Q: What does r2SCAN give for Mn substituting for Cu (site 1 of 4) in Mg3Cu8In in Cm (1 in 24)?
A: The substitution energy is 0.17 eV.

Task: estimate the AM05 result for Sn substituting for In (site 1 of 5) in In5GaAs4Sb2 in Pmm2 (1 in 10).
Answer: calculated gap between filled and empty levels 0.000 eV

Task: estimate the LDA result for ordered Ta0.5Nb0.5P in C2 (remark: doubtful: it includes the strain energy of another functional's geometry).
Answer: energy of formation -1.08 eV per atom

Q: What does r2SCAN0 give for tantalum on the ruthenium site (TaRu) in RuAl2 intermetallic in I4/mmm (substituted fraction x = 1/9) (remark: doubtful: the k-mesh, or the interpolation on it, may be too coarse)?
A: The net spin moment of the cell is 0.249 μB and the largest spin moment on one atom is 0.068 μB.

Task: estimate the PBEsol result for the neutral platinum self-interstitial (Pt_i) in radium platinum bismuth oxide (RaPtBiO6) in P312 (27-atom supercell).
Answer: density of states within about 0.4 eV of the Fermi level 0.592 states/eV per atom

Q: What does r2SCAN give for the (11-20) surface of lanthanum yttrium copper oxide (LaYCu2O4) in P-3m1 (3.7 Å thick layer)?
A: The ionization potential is 4.47 eV.

Q: What does r2SCAN give for a thin film exposing the (001) face of CaCo4Sn6 intermetallic (with a thickness of about 9 Å, orientation given in the ordered crystal's own axes)?
A: The work function is 4.68 eV.

Task: estimate the LDA result for Mn2V2Cr3Ru intermetallic in Pmmm.
Answer: net moment 0.19 μB per atom

Q: What does TASK give for the (001) surface of francium gallium sulfide (FrGaS2) in C2/c (5.4 Å thick layer)?
A: The ionization potential is 5.05 eV.

Task: estimate the HSE06 result for ZrTiAg intermetallic in I4mm (remark: doubtful: it includes the strain energy of another functional's geometry).
Answer: energy of formation -0.05 eV per atom

Q: What does PBEsol give for the (110) surface of Ti2TaIr intermetallic in P4/mmm (6.5 Å thick layer)?
A: The work function is 4.42 eV.

Q: What does HISS give for the (110) surface of potassium sodium iridium hydride (K2NaIrH6) in Fm-3m (8.5 Å thick layer)?
A: The calculated band gap is 3.55 eV.